Calculated properties

Q: What does rev-vdW-DF2 give for *AlH(CH₃)₂Cl → *AlH(CH₃)₂ + *Cl on Ni₂Al₃(101̄1) (Al-terminated) (remark: an earlier saddle may be higher)?
A: The Al-Cl distance in the transition state (breaking bond) is 3.28 Å, the magnitude of the transition state's imaginary frequency (rigid slab) is 35 cm-1, the net Bader charge on the adsorbate in the transition state is -1.35 e and the zero-point correction to the forward barrier is -0.01 eV.